Simulation summary

- Sr$_3$ZnIn$_3$ [C2/m, monoclinic]: DFT (r2SCAN) resistivity times mean free path along worst axis 49.7 ×10⁻¹⁶ Ω m²
- Zr$_3$Pt$_5$ [P4/mmm, tetragonal]: DFT (r2SCAN) resistivity times mean free path along worst axis 27.2 ×10⁻¹⁶ Ω m²
- MnCo$_2$Zn$_2$ [R$\bar{3}$m, rhombohedral]: DFT (r2SCAN) resistivity times mean free path along worst axis 13.9 ×10⁻¹⁶ Ω m², spin polarisation of current 70 %
- Y$_3$MgPd$_2$ [P4/mmm, tetragonal]: DFT (r2SCAN) resistivity times mean free path along worst axis 17.3 ×10⁻¹⁶ Ω m²
- Ni2RuSe4 [P-1]: DFT (r2SCAN) resistivity times mean free path along worst axis 29.1 ×10⁻¹⁶ Ω m²
- Ca$_3$AgGa$_2$ [P4/mmm, tetragonal]: DFT (r2SCAN) resistivity times mean free path along worst axis 17.2 ×10⁻¹⁶ Ω m²
- SrMg2Zn2 [C2/m]: DFT (r2SCAN) resistivity times mean free path along worst axis 17.1 ×10⁻¹⁶ Ω m²
- CaY [P3m1]: DFT (r2SCAN) resistivity times mean free path along worst axis 346 ×10⁻¹⁶ Ω m²
- ordered SrGe$_{0.5}$Si$_{0.5}$ [Amm2, orthorhombic]: DFT (r2SCAN) resistivity times mean free path along worst axis 93.9 ×10⁻¹⁶ Ω m²
- Cu$_8$Zn$_2$Ga [C2/m, monoclinic]: DFT (r2SCAN) resistivity times mean free path along worst axis 8.75 ×10⁻¹⁶ Ω m²
- Ba$_2$Pd$_6$AuBi [R$\bar{3}$, rhombohedral]: DFT (r2SCAN) resistivity times mean free path along worst axis 91.2 ×10⁻¹⁶ Ω m²
- V$_6$CP$_2$ [C2/m, monoclinic]: DFT (r2SCAN) resistivity times mean free path along worst axis 16.1 ×10⁻¹⁶ Ω m²
- Ag$_2$In$_4$Sn [Cm, monoclinic]: DFT (r2SCAN) resistivity times mean free path along worst axis 22.8 ×10⁻¹⁶ Ω m²
- FePd7Cu4 [P-3m1]: DFT (r2SCAN) resistivity times mean free path along worst axis 28.6 ×10⁻¹⁶ Ω m²
- Ca$_3$Rh$_2$In$_2$ [Pbcm, orthorhombic]: DFT (r2SCAN) resistivity times mean free path along worst axis 47.1 ×10⁻¹⁶ Ω m²
- ScNiBN [P4/nmm]: DFT (r2SCAN) resistivity times mean free path along worst axis 12.0 ×10⁻¹⁶ Ω m²
- Cu$_2$Ge [I4/mmm, tetragonal]: DFT (r2SCAN) resistivity times mean free path along worst axis 10.8 ×10⁻¹⁶ Ω m²
- LaY$_2$Pd [Pnma, orthorhombic]: DFT (r2SCAN) resistivity times mean free path along worst axis 60.9 ×10⁻¹⁶ Ω m², spin polarisation of current 6 %
- HfZr5Al3 [P63/mcm]: DFT (r2SCAN) resistivity times mean free path along worst axis 18.7 ×10⁻¹⁶ Ω m²
- Co$_5$Pt [P$\bar{6}$2m, hexagonal]: DFT (r2SCAN) resistivity times mean free path along worst axis 8.93 ×10⁻¹⁶ Ω m², spin polarisation of current 50 %
- La$_3$Ga$_4$Al$_7$ [C2/m, monoclinic]: DFT (r2SCAN) resistivity times mean free path along worst axis 30.2 ×10⁻¹⁶ Ω m²
- MnPd$_6$Pt$_2$ [C2/m, monoclinic]: DFT (r2SCAN) resistivity times mean free path along worst axis 12.3 ×10⁻¹⁶ Ω m²
- Y$_2$CuP [Amm2, orthorhombic]: DFT (r2SCAN) resistivity times mean free path along worst axis 48.5 ×10⁻¹⁶ Ω m², spin polarisation of current 18 %
- Ni$_7$IrPt$_4$ [P$\bar{3}$m1, trigonal]: DFT (r2SCAN) resistivity times mean free path along worst axis 48.1 ×10⁻¹⁶ Ω m²
- Sc$_3$Ir$_2$Ga$_3$ [P$\bar{6}$2m, hexagonal]: DFT (r2SCAN) resistivity times mean free path along worst axis 21.7 ×10⁻¹⁶ Ω m²
- ordered Ga$_{0.5}$Al$_{0.5}$ [I4$_1$/amd, tetragonal]: DFT (r2SCAN) resistivity times mean free path along worst axis 5.54 ×10⁻¹⁶ Ω m²
- La$_3$Ni$_4$Si$_2$ [C2/m, monoclinic]: DFT (r2SCAN) resistivity times mean free path along worst axis 37.1 ×10⁻¹⁶ Ω m²
- HfFe$_6$Ge$_6$ [P6/mmm, hexagonal]: DFT (r2SCAN) resistivity times mean free path along worst axis 88.5 ×10⁻¹⁶ Ω m²
- SrPdAgSi2 [I-4m2]: DFT (r2SCAN) resistivity times mean free path along worst axis 15.2 ×10⁻¹⁶ Ω m²
- Ca$_8$B$_3$N$_8$ [C2/m, monoclinic]: DFT (r2SCAN) resistivity times mean free path along worst axis 443 ×10⁻¹⁶ Ω m², spin polarisation of current -64 %
- Pd$_6$Au$_5$Al [Immm, orthorhombic]: DFT (r2SCAN) resistivity times mean free path along worst axis 14.5 ×10⁻¹⁶ Ω m²
- Sc4PdGa [Cm]: DFT (r2SCAN) resistivity times mean free path along worst axis 63.4 ×10⁻¹⁶ Ω m², spin polarisation of current 9 %